An O atom (bonded to 1 Ga and 3 Zn; 3.18 Å from the defect) at an O vacancy with one H 4.2 Å away (charge -1; as H on metal; the missing O was bonded to 1 In and 3 Zn; the metals nearest to the vacant site are Ga at 1.5 Å, In at 1.8 Å, Zn at 2.5 Å, Zn at 2.6 Å and Zn at 3.3 Å) in a-In–Ga–Zn–O with cation ratio In:Ga:Zn = 1:1:4 was studied in r2SCAN (remark: such values missed their lab check; a learned potential made the glass; metals trap two of the electrons, and in HSE06 such forms are almost never as stable as charge +1), where its quadrupole coupling C_Q of ¹⁷O equals -2.56 MHz and its field-gradient asymmetry η equals 0.79.
Within PBEsol on r2SCAN+rVV10 geometries, substitutional Hf on the Zn site at the 180° domain wall lying in the (21-30) plane of wurtzite ZnO (IDB* model, kink interval 2½ cells, step mechanism: kink motion, charge: +2, wall area per defect: 89 Å²) (remark: not checked against measurements; uncorrected for its images' field, which can attract the wall) is found to have a binding energy to the wall (positive if they attract) of 0.288 eV and a size of its energy difference between the two domains of 0.001 eV.
Sb substituting for Si at the coincidence interface of tetragonal MoSi2(110) with N-terminated wurtzite AlN(000-1) (substituting on the most compressed Si site, one solute atom per 0.71 nm², matched at 4:9 surface cells, rotated by 0.1°, AlN strained by -2.8% and -3.1%) was studied in r2SCAN (remark: not checked against measurements; an idealized interface, with no sites tried inside the AlN), where its segregation energy from a substitutional site in bulk MoSi2 (negative if bound) equals 0.35 eV.
the reaction Ir(MeCp)* → Ir* + (MeCp)* on Ir(100) was studied in optB88-vdW//rev-vdW-DF2 (remark: this method puts whole depositions too far uphill), where its reaction energy (each species adsorbed separately) equals -0.02 eV.